DFT results

With GGA-PBEsol, we obtain for the (1 0 0) surface plane of CoFe2Ni (space group I-4m2, no. 119) (t_film = 5.2 Å) a WF of 4.66 eV.